DFT results

orthorhombic Ga₄Ni₂LaCa (Amm2) by DFT (r2SCAN) => formation enthalpy -0.58 eV atom⁻¹
YPtZn (P-62m) by DFT (r2SCAN) => N(EF) including spin-orbit coupling 0.71 per eV per atom, E_coh (SOC) 4.57 eV atom⁻¹
La2MgRh3P4 (P-4m2) by DFT (r2SCAN) => average QTAIM charge of La 1.58 e, average QTAIM charge of Mg 1.62 e, average QTAIM charge of Rh -0.51 e, average QTAIM charge of P -0.82 e
cubic La₂₁V₈C₁₂Bi₇ (Fm3̄m) by DFT (r2SCAN) => computed VBM–CBM gap 0.00 eV
orthorhombic GaAu₂Ag₂Mg (Pmc2₁) by DFT (r2SCAN) => N(EF) including spin-orbit coupling 0.27 per eV per atom
orthorhombic CaLiRb₂Br₅ (Cmc2₁) by r2SCAN+rVV10 => electron effective mass along the a axis 0.44 m_e, me*[001] 1.0 m_e, me*[010] 5.7 m_e
tetragonal NbZr₂HfO (P4/mmm) by DFT (r2SCAN) => ε″ (interband, 0.5 eV) 38, ε″ (interband, 0.75 eV) 46, ε″ (interband, 1 eV) 47, ε″ (interband, 1.25 eV) 44, ε″ (interband, 1.5 eV) 29, ε″ (interband, 2 eV) 23
trigonal CdMgPbCl₆ (P3̄1c) by r2SCAN+rVV10 => Mg–Cl nearest-neighbor distance 2.50 Å, Cd–Cl nearest-neighbor distance 2.62 Å, Pb–Cl nearest-neighbor distance 2.89 Å
Mg2ZnAl2 (P4/mbm) by DFT (r2SCAN) => N(EF) 0.30 per eV per atom
tetragonal Ga₄Mg₄Sr (P4₂/nmc) by DFT (r2SCAN) => formation enthalpy -0.23 eV atom⁻¹
tetragonal Al₂VTi (P4/mmm) by DFT (r2SCAN) => ε″ (interband, 0.5 eV) 23, ε″ (interband, 0.75 eV) 25, ε″ (interband, 1 eV) 35, ε″ (interband, 1.25 eV) 38, ε″ (interband, 1.5 eV) 27, ε″ (interband, 2 eV) 20
cubic Cu₃BaLi₄F₁₂ (Im3̄) by hybrid DFT (HSE06) => computed smallest direct band-gap energy Eg,dir 5.72 eV
quadruple perovskite Fe₄Cu₃ErO₁₂ by r2SCAN+U => EFG Vzz (Er) 0.00 ×10²¹ V/m², EFG Vzz (Cu) -12.8 ×10²¹ V/m², ηQ(Cu) 0.33, magnitude of e²qQ/h at the Cu site 67.8 MHz, highest Cu NQR frequency 34.5 MHz, EFG Vzz (Fe) -1.13 ×10²¹ V/m²
W4Mn3 (P6/mmm) by DFT (r2SCAN) => magnetic moment per atom 0.00 μB/atom
monoclinic FeSeBr₇ (Pc) by r2SCAN+U+rVV10 => average Bader volume of Fe 12.3 Å^3, average Bader volume of Se 18.0 Å^3, average Bader volume of Br 37.2 Å^3
orthorhombic Ag₆La₅Ca (Cmmm) by DFT (r2SCAN) => unscreened intraband plasma energy 3.71 eV, minimum Drude plasma frequency over polarization directions 3.32 eV, lowest bulk plasmon energy 10.50 eV, quasi-static Q_LSPR (−ε1/ε2) at 633 nm 0.20, total solar absorptance of an opaque surface 40 %, luminous transmittance of a 10 nm thick film 37 %
KVOBr4 (C2) by r2SCAN+SOC => spin splitting ΔEVB 29 meV, conduction band spin-splitting energy 2 meV
SrAg2F4 (Cmmm) by DFT (r2SCAN) => per-atom electron population of the occupied Ag(4d) states 9.9, centroid of the occupied Ag 4d PDOS (E_VBM = 0) -1.21 eV, per-atom electron population of the occupied F(2p) states 5.7, centroid of the occupied F 2p PDOS (E_VBM = 0) -3.49 eV
orthorhombic Al₂Sc₅Te₂ (Cmce) by DFT (r2SCAN) => average Bader volume of Sc 13.3 Å^3, average Bader volume of Al 30.9 Å^3, average Bader volume of Te 38.4 Å^3
tetragonal Ir₂NiFe (I4/mmm) by DFT (r2SCAN) => V/N 12.9 Å³ per atom
trigonal Nb₃TeI₄Cl₃ (P3m1) by r2SCAN+rVV10 => m* of holes parallel to the (001) plane 8.7 m_e, c-axis hole mass mh,c 11 m_e
Sc6Ge2SbS3 (C2/m) by DFT (r2SCAN) => N(EF) 0.23 per eV per atom
tetragonal GaInCa₆ (I4/mmm) by DFT (r2SCAN) => L* value 85, CIELAB red-green coordinate a* 1, b* (CIELAB color) 20, chroma C* 20
tetragonal InAgZr₂ (I4/mmm) by DFT (r2SCAN) => magnetic moment per atom 0.00 μB/atom